Simulation summary

Diffusion of interstitial germanium in NbB2 (space group P6/mmm, hexagonal) was studied in optB86b-vdW on r²SCAN geometries (remark: not checked against measurements), where its energy of the true interstitial above the lowest form, where it takes a host atom's site equals 3.14 eV.